a mean-field microkinetic model on r²SCAN+rVV10//rev-vdW-DF2 (worse than guessing on published processes) gives thermal ALD of Rh on Rh(100) from Rh(hfac)(CO)2, then B2H6 (doses: 10 Pa for 2 s then 100 Pa for 10 s, with 5 s purges, hfac: hexafluoroacetylacetonate) (remark: this model missed its lab check; the model has no sink for the precursor's carbon, so any that stays limits growth; saturation is unsure, as dense layers rebuild the surface; no growth of Rh, with solid B6O favoured; that may be false, as this functional puts deposition too far uphill) a net GPC (Rh, 100 °C) of 0.00 atoms/nm².